Simulation summary

TaCu5 (101) surface (space group P4/mmm), 10.5 Å thin film by OFR2 (remark: doubtful: it includes the strain energy of another functional's geometry) => surface energy 2.0 J/m2
MgGa2Al2 (space group I4/mmm), (100) surface, 8.2 Å film by HSE06 (remark: doubtful: it includes the strain energy of another functional's geometry) => surface energy 0.8 J/m2
potassium chromium disulfide (10-10) surface (space group P-3m1), 9.3 Å thin film by HSE06 => surface energy 0.5 J/m2
Ti4Co5Cu (space group P4/mmm), (110) surface, 8.4 Å film by PBEsol => surface energy 2.1 J/m2